Crystal	Symmetry	Theory	Formation energy [eV per atom]
Sr5V3O12I	P63/m	r²SCAN	-3.05